DFT results

When Ga2SbTe3Se (Cm, monoclinic) is calculated with GGA-PBEsol (remark: doubtful: the cell and its end members may not have kept one structure), the energy of mixing ΔE_mix (reference states: Ga2SbSe4 and Ga2SbTe4, both in space group I4/m) is -1.661 meV/atom.